Formula & Symmetry & System & Functional & Remark & Result \\
\hline
ordered W$_{0.25}$Mo$_{0.75}$S$_2$ & #8 & molybdenum-site niobium (NbMo) (site 2 of 2), 1 in 6 & r2SCAN+D3(BJ) & - & lattice constant a 6.393 Å; lattice parameter b 24.38 Å; lattice parameter c 3.196 Å; ⟨d$_{NN}$⟩ (dopant site, 6-fold coordination) 2.435 Å; volumetric strain based on volume per atom 0.492 % \\
LiRuGa$_2$ & - & slab cut parallel to the (110) plane, about 11 Å thick, with Si for the outermost Ga & RPBE & - & E$_{vac}$ − E$_F$ 3.90 eV \\
GaAlO3 & Cc & (010) surface, 5.6 Å film & DFT-PBE & - & ionisation energy 6.97 eV \\
ordered PbS$_{0.5}$Se$_{0.25}$Te$_{0.25}$ & #10 & neutral tellurium-on-selenium antisite (TeSe), 32-atom cell & DFT-r2SCAN & - & computed width of the largest electronic gap close to E$_F$ 0.622 eV; computed E$_{LUMO}$ − E$_{HOMO}$ 0.622 eV \\
(11$\bar{2}$0)-oriented ScZnAlO$_4$ surface & #160 & 8.0 Å film & DFT (LDA) & - & surface energy 1.44 J/m² \\
YAlO3 & R-3c & (11-20) surface, 10.5 Å film & PET-OMat-S (machine-learned potential) & - & surface energy 1.21 J/m² \\
Bi$_2$InSbTe$_6$ & #6 & - & PET-OMAD-S+D3(BJ) (machine-learned potential) & without LO-TO splitting & highest Γ-point phonon frequency 156 cm^-1 \\
YAlTaNbO$_8$ & #3 & - & MACE-MPA-0 (machine-learned potential) & - & maximum zone-centre phonon frequency ω$_{max}$ of the modelled cell 782.9 cm^-1 \\
GeSi3 & C2/m & (001) surface, 13.4 Å film, hydrogen-capped & PET-MAD-S 1.6 (machine-learned potential) & - & surface energy referenced to the bulk and molecular H$_2$ 0.599 J/m² \\
PtFe & - & slab cut parallel to the (110) plane, about 8 Å thick, with Ru for the outermost Fe & DFT (LDA) & - & density of electronic states g(E) within roughly 0.2 eV on either side of the Fermi level 1.519 states/eV per atom; spin polarization near E$_F$ 17.45 %; maximum local spin moment 2.677 μ_B \\
TiGeSi & Fdd2 & - & DFT-PBE & doubtful: it includes the strain energy of another functional's geometry & formation enthalpy -0.45 eV/atom \\
Co$_4$PdPtNi$_8$ & #10 & - & DFT-PBE & - & magnetization M 0.90 Bohr magnetons per atom \\